DFT results

According to TASK, orthorhombic KGeO2H in Cmcm has a computed bandgap of 3.3 eV.
According to LAK, tetragonal YAlO2S in P4mm (-3.6% biaxial strain in the (001) plane) has a computed bandgap of 4.1 eV.
According to HSE06+D3(BJ), C2As2F12N2Te4 in P21/c (at 4 GPa) has a computed bandgap of 2.0 eV.
According to DFT-HSE06, orthorhombic Mn2HfMoO8 in Cmmm has a computed bandgap of 0.0 eV.
At the DFT-HSE06 level, orthorhombic Ta3HgN in Cmcm shows a computed bandgap of 0.0 eV.
According to HSEsol, orthorhombic Lu2Co3NiSi4 in C222 has a computed bandgap of 0.0 eV.
According to PBEsol+DMFT, orthorhombic Cr3SiP in Cmcm has a computed bandgap of 0.0 eV.
Experiment gives BaAg2SnSe4 (orthorhombic, I222) a band gap of 1.42 eV. At the DFT-HSE06 level, tetragonal BaAg2SnSe4 in P-42c (remark: doubtful: the cell's symmetry or starting geometry may have kept it from a lower structure) shows a computed bandgap of 0.0 eV.
Measurements on LaTiO3 (orthorhombic perovskite, Pbnm, Pnma) find a band gap of 0.2 eV. At the DFT-r2SCAN level, orthorhombic LaTiO3 in Imma shows a computed bandgap of 0.0 eV.
At the rev-vdW-DF2 level, orthorhombic MoW3Te8 in Imm2 (+2% biaxial strain in the (010) plane, other dimensions held) shows a computed bandgap of 0.7 eV.
According to DFT-HSE06, tetragonal MnLi2SiTe4 in I-42m (on the lattice of MgLi2SiTe4) has a computed bandgap of 1.7 eV.
At the HISS level, orthorhombic Sn2C3 in Imma shows a computed bandgap of 0.0 eV.